KInSe in Cmcm, on the lattice of KAuSe / HSE12s / calculated band gap 0.00 eV
Mo5Pt in Cmmm / AM05 / calculated band gap 0.00 eV